According to PBEsol on HSE06 geometries, a substitutional Ti impurity at the Hf site next to a substitutional Zr impurity at the Hf site in o-hafnium dioxide [No. 29] (charge -1, spin 1/2, about C1 symmetry, nucleus: Zr with 7 O at 2.04 to 2.30 Å, part of the defect, 3.73 Å from the atom with the most spin) (remark: hardly checked against measurements for such a metal; the electron may be partly the host's own; the isotropic part lacks core polarization) has an axial ⁹¹Zr hyperfine coupling b (A∥ = a + 2b) of -0.53 MHz.